Calculations on initially bare rutile SnO2(110), after adsorbing 3.1 HCl per nm² (1.29 nm² cell) with r2SCAN+rVV10 (remark: from a provisional projection; sensitive to the slab's thickness) yield a mean ICOHP of the intact O–Sn back bonds before modification, for surface O bonded to 1 H of the added atoms of -6.07 eV and a ⟨ICOHP⟩ of intact O–Sn backbonds, after modification, surface O with 1 added H of -4.17 eV.